Computed values

| compound | space group | theory | result |
|---|---|---|---|
| triclinic C₁₄H₂₆CdN₂O₁₂ | P1̄, no. 2 | r²SCAN+rVV10 | electron effective mass 5.70 electron masses |
| orthorhombic UFe₅Sn intermetallic | Pnma, no. 62 | r2SCAN | magnetic moment 1.36 μB per atom |
| hexagonal Gd₃Pt₂Tl₃ intermetallic | P6̄2m, no. 189 | r2SCAN | plasma frequency 2.96 eV; rms Fermi velocity 3.90 ×10⁵ m/s; resistivity times mean free path 24.6 ×10⁻¹⁶ Ω m²; lowest plasma frequency 2.30 eV; highest plasma frequency 3.97 eV; resistivity times mean free path along best axis 15.2 ×10⁻¹⁶ Ω m² |
| La3MgAg2 | P4/mmm | r2SCAN | permittivity at 633 nm (ε1) -5.0; permittivity at 633 nm (ε2) 14 |
| Sr2CaPt4Sn3 | P-4m2 | r2SCAN | absorption of a small sphere in water (400 to 700 nm) 26 μm²/μm³; absorption of a small sphere in water (700 to 1350 nm) 8.2 μm²/μm³ |
| triclinic lanthanum ruthenium silver carbide La₈RuAg₂C | P1̄, no. 2 | r2SCAN | bulk modulus 37 GPa |
| triclinic CuAlIBr₃ | P1, no. 1 | r²SCAN+rVV10 | distance to the next valence band 0.00 eV |
| RbAgMnTe2 | Cmme | r²SCAN+rVV10 | magnetic moment 0.00 μB per atom |
| orthorhombic samarium ytterbium selenide SmYbSe₃ | Cmcm, no. 63 | r²SCAN+rVV10 | resistivity times mean free path along worst axis 364 ×10⁻¹⁶ Ω m² |
| orthorhombic CaY₅Mg₆ intermetallic | Immm, no. 71 | r2SCAN | magnetic moment 0.00 μB per atom |
| tetragonal ScMgAl₂ intermetallic | P4/mmm, no. 123 | r2SCAN | electrons per atom (filled shells, Sc 3d) 2.2; band centre from the Fermi level (filled shells, Sc 3d) -1.56 eV; electrons per atom (filled shells, Al 3p) 2.6; band centre from the Fermi level (filled shells, Al 3p) -2.69 eV |
| NdGdZn2As2O2 | P4mm | r2SCAN | distance to the next valence band of its spin 0.00 eV |
| Ti4Mo3Pd | Pmmm | r2SCAN | permittivity at 633 nm (ε1) -4.4; permittivity at 633 nm (ε2) 24 |
| AgUVO6 | P21/c | r2SCAN | electron effective mass 6.60 electron masses |
| tetragonal praseodymium silver silicide PrAg₂Si₂ | I4/mmm, no. 139 | r2SCAN | interband ε2 (3 eV) 14; interband ε2 (5 eV) 9.6 |
| hexagonal BaNb₁₀SiO₁₉ | P6₃, no. 173 | r2SCAN | electron effective mass 11.00 electron masses |
| orthorhombic Sc₅TiRu₆ intermetallic | Immm, no. 71 | r2SCAN | states at the Fermi level per eV per atom of its element (Sc 3d) 0.42; states at the Fermi level per eV per atom of its element (Ti 3d) 0.58; states at the Fermi level per eV per atom of its element (Ru 4d) 0.58 |
| C13H9BF2N2S | Cc | r²SCAN+rVV10 | electron effective mass 4.10 electron masses |
| CoNi2Pt4Cu | P4mm | r2SCAN | sizes of spin moments (with spin-orbit coupling, Co) 2.20 μB; sizes of spin moments (with spin-orbit coupling, Ni) 0.94 μB; net spin moment (with spin-orbit coupling) 5.07 μB per formula unit |
| monoclinic barium palladium phosphide Ba₄PdP | C2/m, no. 12 | r²SCAN+rVV10 | magnetisation 0.026 T; spin polarisation at Fermi level 33 % |
| orthorhombic europium lutetium oxide EuLu₂O₄ | Pnma, no. 62 | r²SCAN+U | mean spins with what they induce (Eu) 6.99 μB |
| C26H26N2O3S | P1 | r²SCAN+rVV10 | mean Bader basin volume (C) 10.8 Å³; mean Bader basin volume (H) 6.2 Å³; mean Bader basin volume (O) 18.1 Å³; mean Bader basin volume (N) 11.3 Å³; mean Bader basin volume (S) 5.0 Å³ |
| rhombohedral potassium sodium protactinium oxide KNaPa₂O₆ | R3, no. 146 | r2SCAN | energy above hull 25 meV/atom; cohesive energy 6.49 eV/atom; density 6.57 g/cm³; formation energy with spin-orbit coupling -3.339 eV/atom |
| orthorhombic Ba₃MgGeN₄ | Pnna, no. 52 | r2SCAN | mean Bader charge (Ba) 1.37 e; mean Bader charge (Mg) 1.66 e; mean Bader charge (Ge) 1.76 e; mean Bader charge (N) -1.88 e |
| monoclinic K₂Na₃P₃O₁₀ | C2/c, no. 15 | r2SCAN | elastic constant (C44) 16.3 GPa; elastic constant (C55) 19.4 GPa; elastic constant (C66) 29.7 GPa; elastic constant (C15) -7.1 GPa; elastic constant (C25) -2.3 GPa; elastic constant (C35) 5.5 GPa |
| orthorhombic Ti₆Mn₅Au intermetallic | Immm, no. 71 | r2SCAN | sizes of spin moments (with spin-orbit coupling, Ti) 0.93 μB; net spin moment (with spin-orbit coupling) 6.07 μB per formula unit |
| SrLa2Rh | P63/mmc | r2SCAN | electrons per atom (filled shells, La 5d) 2.1; band centre from the Fermi level (filled shells, La 5d) -1.77 eV; electrons per atom (filled shells, La 4f) 0.2; band centre from the Fermi level (filled shells, La 4f) -2.24 eV; electrons per atom (filled shells, Rh 4d) 8.3; band centre from the Fermi level (filled shells, Rh 4d) -2.83 eV |
| monoclinic NaLiTeS₃ | P2₁/m, no. 11 | r2SCAN | distance to the next valence band 0.16 eV |
| tetragonal SrFeSi₄O₁₀ | P4/ncc, no. 130 | r²SCAN+U | magnetic moment 0.25 μB per atom |
| CrGe2Br6 | C2/m | HSE06 | calculated band gap 2.50 eV |
| triclinic CoAm₂(SO₄)₂(TeO₃)₂ | P1̄, no. 2 | r²SCAN+U | magnetic moment 0.43 μB per atom |
| Mg16PtZn12 | Cm | r2SCAN | resistivity times mean free path along worst axis 22.4 ×10⁻¹⁶ Ω m² |